First-principles data

gaseous AuMe(PF3), name: methyl(trifluorophosphine)gold by ωB97M-V without VV10//ωB97X-D3(BJ) (remark: not checked against measurements) => α_iso (static, electronic) 10.6 Å^3
gaseous Ga(NEt2)2, name: bis(diethylamido)gallium by ωB97M-V without VV10//ωB97X-D3(BJ) (remark: not checked against measurements) => α_iso (static, electronic) 23.5 Å^3
gaseous GeMe3(NEt2), name: (diethylamino)trimethylgermane by ωB97M-V without VV10//ωB97X-D3(BJ) (remark: not checked against measurements) => α_iso (static, electronic) 18.9 Å^3
gaseous WCp(CO)2, name: dicarbonyl(cyclopentadienyl)tungsten by ωB97M-V without VV10//ωB97X-D3(BJ) (remark: not checked against measurements; a ground state's spin is unsure) => α_iso (static, electronic) 18.6 Å^3
gaseous TiBr2, name: titanium dibromide by ωB97M-V without VV10//ωB97X-D3(BJ) (remark: not checked against measurements) => α_iso (static, electronic) 12.0 Å^3
gaseous In(OAc)3, name: tris(acetato)indium by ωB97M-V without VV10//ωB97X-D3(BJ) (remark: not checked against measurements) => α_iso (static, electronic) 17.7 Å^3
gaseous SnCl4(NHMe2), name: tetrachloro(dimethylamine)tin by ωB97M-V without VV10//ωB97X-D3(BJ) (remark: not checked against measurements) => α_iso (static, electronic) 19.1 Å^3
gaseous WO(NMe2)2, name: bis(dimethylamido)oxotungsten by ωB97M-V without VV10//ωB97X-D3(BJ) (remark: not checked against measurements) => α_iso (static, electronic) 18.3 Å^3
gaseous Mo(NtBu)2(OH), name: bis(tert-butylimido)(hydroxo)molybdenum by ωB97M-V without VV10//ωB97X-D3(BJ) (remark: not checked against measurements) => α_iso (static, electronic) 25.2 Å^3
gaseous Ir(SiH3)(CO)4, name: tetracarbonyl(silyl)iridium by ωB97M-V without VV10//ωB97X-D3(BJ) (remark: not checked against measurements) => α_iso (static, electronic) 18.6 Å^3
gaseous BH2Br, name: bromoborane by ωB97M-V without VV10//ωB97X-D3(BJ) (remark: not checked against measurements) => α_iso (static, electronic) 5.54 Å^3
gaseous AlMe2(SiMe3), name: dimethyl(trimethylsilyl)aluminium by ωB97M-V without VV10//ωB97X-D3(BJ) (remark: not checked against measurements) => α_iso (static, electronic) 18.4 Å^3
gaseous TaH2, name: tantalum dihydride by ωB97M-V without VV10//ωB97X-D3(BJ) (remark: not checked against measurements; a ground state's spin is unsure) => α_iso (static, electronic) 9.47 Å^3
gaseous Si2, name: disilicon by ωB97M-V without VV10//ωB97X-D3(BJ) (remark: not checked against measurements) => α_iso (static, electronic) 13.1 Å^3
gaseous HfCl4(py), name: tetrachloro(pyridine)hafnium by ωB97M-V without VV10//ωB97X-D3(BJ) (remark: not checked against measurements) => α_iso (static, electronic) 23.6 Å^3
gaseous RuO2(OH)2, name: dihydroxodioxoruthenium by ωB97M-V without VV10//ωB97X-D3(BJ) (remark: not checked against measurements) => α_iso (static, electronic) 7.94 Å^3